DFT results

| compound | symmetry | system | functional | remark | substitution energy [eV] |
|---|---|---|---|---|---|
| orthorhombic TaIr | Pmma | Mo-for-Ir substitution (site 2 of 2), 1/12 substitution | DFT (PBEsol) | doubtful: the cell, or its vacuum, may be too small for this result | 1.55 |
| monoclinic SrPd3P | C2/m | Au-for-Pd substitution (12-fold site), 1/18 substitution | DFT (PBEsol) | - | 0.42 |
| triclinic In4GaP2As3 | P1 | Sn-for-P substitution (next to 1 Ga and 3 In), 1/6 substitution | r2SCAN meta-GGA | doubtful | 1.77 |
| monoclinic Y2Sc3InN6 | P2/m | O-for-N substitution (next to 4 Sc and 2 Y), 1/12 substitution | r2SCAN+D3(BJ) | - | -2.72 |
| orthorhombic SiAs2 | Pbam | Al-for-Si substitution (site 1 of 2), 1/16 substitution | r2SCAN+D3(BJ) | - | 0.16 |
| rhombohedral NaAlPb2O6 | R3 | Li-for-Na substitution, 1/4 substitution | HSE06 hybrid DFT | doubtful: it includes the strain energy of another functional's geometry | -0.62 |
| tetragonal MgZrGa2 | P4/mmm | Zn-for-Ga substitution, 1/16 substitution | HSE06 hybrid DFT | - | 0.19 |
| orthorhombic VWGeSi3 | Amm2 | Fe-for-W substitution, 1/6 substitution | HSE06 hybrid DFT | - | 1.76 |
| orthorhombic Ag2ClF2 | Fddd | Te-for-Cl substitution, 1/6 substitution | SOGGA | doubtful: it includes the strain energy of another functional's geometry | 0.64 |
| Sr3NiIrO6 | R-3c | In substituting for Ni, 1 in 4 | r2SCAN meta-GGA | - | -1.57 |
| Mo3Rh5 | Amm2 | Mn substituting for Mo (site 3 of 3), 1 in 12 | r2SCAN meta-GGA | - | 0.05 |
| K2Te3 | Pnma | Sr substituting for K, 1 in 16 | r2SCAN meta-GGA | - | -1.13 |
| TiAl3-type Pd3In | I4/mmm | As-for-In substitution, 1/8 substitution | DFT (PBEsol) | - | 0.83 |
| 3R beta-CuCNS | R3m | Ge substituting for Cu, 1 in 16 | r2SCAN+D3(BJ)-ATM | - | 2.99 |
| monoclinic HfTaVSi6 | P2 | Sc-for-Ta substitution, 1/4 substitution | HSE06 hybrid DFT | - | 0.88 |
| MoSi2-type Ti2Pd | - | Be-for-Pd substitution, 1/9 substitution | DFT (PBEsol) | - | 1.58 |
| trigonal AuCu2InSn4 | P-3m1 | Ni-for-Cu substitution, 1/8 substitution | HSE06 hybrid DFT | - | -0.58 |
| monoclinic Sb2AsS2 | C2/m | In-for-Sb substitution (3-fold site), 1/12 substitution | r2SCAN+rVV10 | doubtful: it includes the strain energy of another functional's geometry | 0.16 |
| NbPO5 | P4/nmm | Sn substituting for Nb, 1 in 4 | revTPSS | doubtful: it includes the strain energy of another functional's geometry | 6.21 |
| tetragonal YHfIr2 | P4/mmm | Ti-for-Hf substitution, 1/8 substitution | PET-OMat-S (machine-learned potential) | - | 0.48 |
| orthorhombic Ag2HgSiS4 | Pmn2_1 | Cu-for-Hg substitution, 1/4 substitution | r2SCAN meta-GGA | - | 0.29 |
| hexagonal Au7Al3 | P6_3mc | Hg-for-Al substitution, 1/12 substitution | optPBE-vdW | doubtful: it includes the strain energy of another functional's geometry | 1.41 |
| Hf2GaAl3 | R-3m | Sc substituting for Hf, 1 in 8 | HSE06 hybrid DFT | - | -0.15 |
| cubic Ba2PtInO6 | Fm-3m | C-for-O substitution, 1/24 substitution | r2SCAN+D3(BJ)-ATM | - | 5.32 |
| TiMo4 | R-3m | Ag substituting for Ti, 1 in 7 | rMS-RPBEl | doubtful: it includes the strain energy of another functional's geometry | 2.59 |
| 4Hc-TaSe2 | - | W-for-Ta substitution (site 1 of 2), 1/12 substitution | r2SCAN+D3(BJ) | - | 1.07 |
| orthorhombic Cd3Se2Te | Imm2 | S-for-Se substitution, 1/10 substitution | DFT (PBEsol) | - | -0.09 |
| RhAl3 | P42/mnm | Fe substituting for Rh, 1 in 8 | DFT-LDA | doubtful: it includes the strain energy of another functional's geometry | 0.86 |
| tetragonal Li2HgSnTe4 | I-42m | Au-for-Hg substitution, 1/4 substitution | MACE-MPA-0 (machine-learned potential) | - | 0.54 |
| YFe2SiP | I4mm | Pt substituting for Fe, 1 in 10 | DFT (PBEsol) | - | -0.33 |
| Rb2KAs | P63/mmc | Si substituting for As, 1 in 8 | SCAN+rVV10 | doubtful: it includes the strain energy of another functional's geometry | 2.90 |
| hexagonal PdWP2 | P6_3/mmc | C-for-P substitution, 1/16 substitution | DFT (PBEsol) | - | 2.10 |